Computed values

## amorphous InGaZnO4 of low density (5.53 g/cm³), O atom (bonded to 1 In, 1 Ga and 1 Zn at 1.85 to 2.13 Å), defect-free, quenched sample 1
LAK on r²SCAN geometries results
remark: such values missed their lab check; a learned potential made the glass
C_Q (e²qQ/h) of ¹⁷O: 4.28 MHz

## amorphous oxide with a metal composition of In:Ga:Zn = 1:1:4, O atom (bonded to 1 Ga and 2 Zn; 3.83 Å from the defect) at an O vacancy holding one H (charge +1; as H on metal; the missing O was bonded to 4 Zn; nearest metals Zn at 2.0 Å, Zn at 2.0 Å, Zn at 2.0 Å, Zn at 3.0 Å and Zn at 3.4 Å)
LAK on r²SCAN geometries results
remark: such values missed their lab check; a learned potential made the glass
C_Q (e²qQ/h) of ¹⁷O: 4.81 MHz

## a-InZnO (In:Zn = 1:5), O atom (of a hydroxyl; neighbours Zn at 1.98 Å (which has 4 O), Zn at 2.00 Å (4 O), Zn at 2.13 Å (4 O); H at 0.968 Å; 0.97 Å from the defect) at interstitial H (charge +1; as a hydroxyl; nearest metals Zn at 2.5 Å, Zn at 2.5 Å, Zn at 2.6 Å, Zn at 2.7 Å and Zn at 2.8 Å)
r2SCAN meta-GGA results
remark: such values missed their lab check; a learned potential made the glass; includes a lasting rearrangement of the glass
C_Q (e²qQ/h) of ¹⁷O: -6.87 MHz
electric-field-gradient (EFG) asymmetry η: 0.10

## amorphous oxide with a metal composition of In:Ga:Zn = 1:1:2, O atom (bonded to 3 In and 1 Zn; 2.87 Å from the defect) at an O vacancy holding one H (charge -1; as H on metal; the missing O was bonded to 3 In and 1 Zn; nearest metals Zn at 1.9 Å, In at 2.2 Å, In at 2.6 Å, In at 3.1 Å and Zn at 3.7 Å)
r2SCAN meta-GGA results
remark: such values missed their lab check; a learned potential made the glass; metals trap two of the electrons, and in HSE06 such forms are almost never as stable as charge +1; includes a lasting rearrangement of the glass
C_Q (e²qQ/h) of ¹⁷O: 1.23 MHz
electric-field-gradient (EFG) asymmetry η: 0.54

## amorphous oxide with a metal composition of In:Ga:Zn = 5:1:3, O atom (bonded to 1 In and 3 Zn; 2.58 Å from the defect) at interstitial H (charge -1; as H on metal; nearest metals Zn at 1.7 Å, In at 1.9 Å, In at 2.9 Å, Zn at 3.1 Å and In at 3.5 Å)
LAK on r²SCAN geometries results
remark: such values missed their lab check; a learned potential made the glass; usually not the lowest form at this charge; includes a lasting rearrangement of the glass
C_Q (e²qQ/h) of ¹⁷O: -2.72 MHz

## a-InGaO (In:Ga = 3:1), O atom (bonded to 4 In; 2.70 Å from the defect) at an O vacancy holding two H (charge +2; as one H on metal and a hydroxyl; the missing O was bonded to 1 In and 2 Ga; nearest metals In at 1.8 Å, Ga at 1.8 Å, Ga at 2.7 Å, Ga at 2.9 Å and Ga at 3.5 Å)
HSE06 on r²SCAN geometries results
remark: such values missed their lab check; a learned potential made the glass
C_Q (e²qQ/h) of ¹⁷O: 1.43 MHz

## amorphous oxide with a metal composition of In:Ga:Zn = 2:2:1, O atom (bonded to 3 In and 1 Ga at 1.90 to 2.29 Å), defect-free, quenched sample 3
LAK on r²SCAN geometries results
remark: such values missed their lab check; a learned potential made the glass
C_Q (e²qQ/h) of ¹⁷O: -1.35 MHz

## amorphous oxide with a metal composition of In:Ga:Zn = 4:2:3, O atom (bonded to 2 In and 1 Zn; 3.19 Å from the defect) at an O vacancy holding one H (charge -1; as H on metal; the missing O was bonded to 1 In, 1 Ga and 2 Zn; nearest metals Ga at 1.7 Å, Zn at 2.1 Å, In at 2.5 Å, Zn at 2.9 Å and Zn at 3.5 Å)
LAK on r²SCAN geometries results
remark: such values missed their lab check; a learned potential made the glass; it may ionize in a larger cell; metals trap two of the electrons, and in HSE06 such forms are almost never as stable as charge +1
C_Q (e²qQ/h) of ¹⁷O: 4.01 MHz

## amorphous In-Zn oxide (In:Zn = 1:2), O atom (bonded to 2 In and 1 Zn; 3.33 Å from the defect) at an O vacancy (charge 0; the missing O was bonded to 2 In and 3 Zn; nearest metals Zn at 2.0 Å, In at 2.0 Å, Zn at 2.1 Å, In at 2.2 Å and Zn at 2.5 Å)
r2SCAN meta-GGA results
remark: such values missed their lab check; a learned potential made the glass; it may ionize in a larger cell
C_Q (e²qQ/h) of ¹⁷O: 2.91 MHz
electric-field-gradient (EFG) asymmetry η: 0.48

## amorphous oxide with a metal composition of In:Ga:Zn = 5:1:6, O atom (bonded to 1 Ga and 2 Zn; to 1 In, 1 Ga and 2 Zn without the defect; 3.75 Å from the defect) at an O vacancy holding one H (charge -1; as H on metal; the missing O was bonded to 2 In and 2 Zn; nearest metals Zn at 2.0 Å, Zn at 2.1 Å, In at 2.1 Å, In at 2.3 Å and In at 3.7 Å)
r2SCAN meta-GGA results
remark: such values missed their lab check; a learned potential made the glass; metals trap two of the electrons, and in HSE06 such forms are almost never as stable as charge +1; includes a lasting rearrangement of the glass
C_Q (e²qQ/h) of ¹⁷O: 4.28 MHz
electric-field-gradient (EFG) asymmetry η: 0.33

## amorphous oxide with a metal composition of In:Ga:Zn = 1:3:2, O atom (bonded to 2 Ga and 2 Zn; 2.84 Å from the defect) at interstitial H (charge +1; as a hydroxyl; nearest metals Zn at 2.4 Å, In at 2.5 Å, In at 2.8 Å, Ga at 2.9 Å and Zn at 2.9 Å)
r2SCAN meta-GGA results
remark: such values missed their lab check; a learned potential made the glass; the sign means little, as η is near 1
C_Q (e²qQ/h) of ¹⁷O: 2.35 MHz
electric-field-gradient (EFG) asymmetry η: 0.90

## amorphous oxide with a metal composition of In:Ga:Zn = 3:1:2, O atom (bonded to 2 In, 1 Ga and 1 Zn; 3.93 Å from the defect) at an O vacancy (charge 0; the missing O was bonded to 2 In, 1 Ga and 1 Zn; nearest metals Ga at 1.5 Å, In at 1.9 Å, Zn at 2.0 Å, In at 2.6 Å and Ga at 3.0 Å)
r2SCAN meta-GGA results
remark: such values missed their lab check; a learned potential made the glass
C_Q (e²qQ/h) of ¹⁷O: 1.56 MHz
electric-field-gradient (EFG) asymmetry η: 0.46

## a-InGaO (In:Ga = 1:2), O atom (bonded to 2 In and 1 Ga; 3.69 Å from the defect) at interstitial H (charge -1; as H on metal; nearest metals Ga at 1.5 Å, Ga at 2.2 Å, Ga at 2.8 Å, Ga at 3.1 Å and Ga at 3.7 Å)
HSE06 on r²SCAN geometries results
remark: such values missed their lab check; a learned potential made the glass; usually not the lowest form at this charge; includes a lasting rearrangement of the glass
C_Q (e²qQ/h) of ¹⁷O: 4.59 MHz

## amorphous oxide with a metal composition of In:Ga:Zn = 10:1:1, O atom (bonded to 4 In; 3.59 Å from the defect) at an O vacancy holding one H (charge +1; as H on metal; the missing O was bonded to 4 In; nearest metals In at 2.0 Å, In at 2.3 Å, In at 2.6 Å, In at 2.7 Å and Ga at 3.4 Å)
HSE06 on r²SCAN geometries results
remark: such values missed their lab check; a learned potential made the glass
C_Q (e²qQ/h) of ¹⁷O: 2.43 MHz

## amorphous In-Ga-Zn oxide (In:Ga:Zn = 3:1:1), O atom (bonded to 3 In and 1 Ga at 1.87 to 2.36 Å), defect-free, quenched sample 3
r2SCAN meta-GGA results
remark: such values missed their lab check; a learned potential made the glass
C_Q (e²qQ/h) of ¹⁷O: 3.66 MHz
electric-field-gradient (EFG) asymmetry η: 0.64

## a-InZnO (In:Zn = 1:1), O atom (bonded to 4 Zn at 1.89 to 1.98 Å), defect-free, quenched sample 1
r2SCAN meta-GGA results
remark: such values missed their lab check; a learned potential made the glass
C_Q (e²qQ/h) of ¹⁷O: 2.06 MHz
electric-field-gradient (EFG) asymmetry η: 0.51

## amorphous oxide with a metal composition of In:Ga:Zn = 1:3:6, O atom (bonded to 4 Zn at 1.91 to 1.99 Å), defect-free, quenched sample 1
LAK on r²SCAN geometries results
remark: such values missed their lab check; a learned potential made the glass
C_Q (e²qQ/h) of ¹⁷O: 2.72 MHz

## amorphous In-Ga-Zn oxide (In:Ga:Zn = 1:2:1), O atom (neighbours Ga at 1.86 Å (which has 4 O), In at 2.13 Å (5 O), In at 2.23 Å (5 O), In at 2.31 Å (6 O); 2.62 Å from the defect) at an O vacancy (charge +2; the missing O was bonded to 1 In and 2 Ga; nearest metals Ga at 2.0 Å, In at 2.4 Å, Ga at 2.6 Å, Zn at 2.6 Å and In at 3.2 Å)
r2SCAN meta-GGA results
remark: such values missed their lab check; a learned potential made the glass; includes a lasting rearrangement of the glass
C_Q (e²qQ/h) of ¹⁷O: 2.01 MHz
electric-field-gradient (EFG) asymmetry η: 0.80

## a-InZnO (In:Zn = 5:1), O atom (bonded to 4 In at 2.15 to 2.24 Å), defect-free, quenched sample 1
LAK on r²SCAN geometries results
remark: such values missed their lab check; a learned potential made the glass
C_Q (e²qQ/h) of ¹⁷O: 2.71 MHz

## amorphous oxide with a metal composition of In:Ga:Zn = 1:4:1, O atom (neighbours Ga at 1.93 Å (which has 4 O), Zn at 1.97 Å (4 O), In at 2.24 Å (5 O), In at 2.25 Å (4 O); 2.79 Å from the defect) at an O vacancy (charge 0; the missing O was bonded to 1 In and 2 Ga; nearest metals In at 1.1 Å, Ga at 1.5 Å, Ga at 3.2 Å, Ga at 3.3 Å and Ga at 3.4 Å)
r2SCAN meta-GGA results
remark: such values missed their lab check; a learned potential made the glass; includes a lasting rearrangement of the glass
C_Q (e²qQ/h) of ¹⁷O: -3.27 MHz
electric-field-gradient (EFG) asymmetry η: 0.79

## a-InZnO (In:Zn = 1:3), O atom (bonded to 2 In and 2 Zn; 2.62 Å from the defect) at an O vacancy holding two H (charge 0; as two H on metals; the missing O was bonded to 2 In and 2 Zn; nearest metals Zn at 1.9 Å, Zn at 2.3 Å, In at 2.4 Å, In at 2.6 Å and Zn at 2.7 Å)
LAK on r²SCAN geometries results
remark: such values missed their lab check; a learned potential made the glass; includes a lasting rearrangement of the glass
C_Q (e²qQ/h) of ¹⁷O: 3.05 MHz

## a-GaZnO (Ga:Zn = 1:1), O atom (bonded to 3 Ga and 1 Zn; to 2 Ga and 1 Zn without the defect; 3.52 Å from the defect) at interstitial H (charge -1; as a hydroxyl; nearest metals Ga at 2.4 Å, Zn at 2.4 Å, Ga at 2.7 Å, Ga at 2.8 Å and Ga at 2.8 Å)
r2SCAN meta-GGA results
remark: such values missed their lab check; a learned potential made the glass; metals trap two of the electrons, and in HSE06 such forms are almost never as stable as charge +1; includes a lasting rearrangement of the glass; the sign means little, as η is near 1
C_Q (e²qQ/h) of ¹⁷O: 2.84 MHz
electric-field-gradient (EFG) asymmetry η: 0.92